Calculated properties

HCO/Ru(10$\bar{1}$5) with 1.8 preadsorbed C6H5C2H5 per nm², 1.69 nm² cell, PhEt: ethylbenzene | RPBE//rev-vdW-DF2 (remark: the same calculation in rev-vdW-DF2 missed its lab check on clean surfaces) | formation energy E$_f$ with respect to gaseous CH$_4$, H$_2$O and H$_2$: 1.42 eV
H₂O + AlCl₂(SbH₂)(H₂O) reaction yielding AlCl₂(OH)(H₂O) + SbH₃ in water, 1 molar in pure water, molecules treated as undissociated, explicit solvent omitted | ωB97M-V/SMD//B3LYP-D4 (remark: checked against only a few measurements) | Gibbs free energy change for the reaction at 25 °C: -84.5 kJ/mol | reaction electronic energy: -63.0 kJ/mol